First-principles data

1. Cs2AgCuO4 (Amm2), (010) slab, 7.8 Å film: DFT-r2SCAN theoretical band gap 0.85 eV
2. MgCdZn3Te5, film with its surfaces parallel to the (010) planes, about 9 Å thick (on the ordered crystal's own axes): optPBE-vdW theoretical band gap 1.83 eV
3. V5Si (Cmmm): HSE12s theoretical band gap 0.00 eV
4. Mg2ScPd (F-43m): DFT-HSE06 theoretical band gap 0.00 eV
5. Sr2CuSi (R3m), (11-20) slab, 10.4 Å film: DFT-r2SCAN theoretical band gap 0.00 eV
6. CrSn2 (Fddd): PBEsol+DMFT (remark: not the ground state) theoretical band gap 0.00 eV
7. Ag4Cu (P4/mmm), (101) slab, 8.4 Å film: DFT (LDA) theoretical band gap 0.00 eV
8. Cu2Sb2O2SSe (P4mm): DFT-PBEsol (remark: doubtful: the gap is so narrow that the bands may be crossed or inverted) theoretical band gap 0.10 eV
9. MgLaNiAl (Cmc21), (110) surface, 4.0 Å film: DFT-HSE06 theoretical band gap 0.00 eV
10. ScClI2 (C2/m), two-dimensional crystal, 2 layers: rVV10 theoretical band gap 2.06 eV
11. Ag3PS3 (R3c): DFT (LDA) theoretical band gap 1.09 eV
12. HfZr2 (P6/mmm), (10-10) slab, 4.3 Å film: DFT-PBEsol theoretical band gap 0.00 eV [experimental value: bulk HfZr2 (phase not stated): band gap = 0 eV (a metal, no gap)]
13. MoPAs (C2/m), (110) slab, 8.9 Å film: DFT-HSE06 theoretical band gap 0.00 eV
14. α-ruthenium tetraphosphide (P21/c), (010) slab, 9.3 Å film: HSEsol theoretical band gap 1.03 eV [experimental value: bulk RuP4 (r, CdP4 type, P21/c): band gap = 0.38 eV (powder, 300 to 500 K, thermal gap, twice the resistivity activation energy, resistivity vs temperature)]
15. TaNb2WC4 (R3m), (11-20) slab, 4.7 Å film: DFT-r2SCAN theoretical band gap 0.00 eV
16. Fe2NiGa (I4/mmm), (100) surface, 6.9 Å film: BEEF-vdW theoretical band gap 0.00 eV
17. In2AuCoSb2 (R-3m), (11-20) surface, 6.7 Å film: DFT-PBEsol theoretical band gap 0.00 eV
18. CsRb2TaS2Se2 (Fmm2): DFT (LDA) theoretical band gap 2.42 eV
19. HgGeSe (P21/m), (100) slab, 11.8 Å film: HISS+SOC theoretical band gap 0.00 eV
20. C49 titanium disilicide (Cmcm): rev-vdW-DF2 theoretical band gap 0.00 eV [experimental value: band gap = 0 eV (C49, metallic, no gap)]
21. Pt4Pd3Sb (I4/mmm), (100) surface, 6.0 Å film: DFT-HSE06 theoretical band gap 0.00 eV
22. RuCo4Ni (Amm2), (110) slab, 4.3 Å film: DFT-HSE06 theoretical band gap 0.00 eV
23. La3Au4Sn2 (C2/m), (010) slab, 9.4 Å film: DFT-HSE06 theoretical band gap 0.00 eV
24. Ag2SiSe3 (Cmc21), (100) surface, 6.0 Å film: DFT-HSE06 theoretical band gap 2.44 eV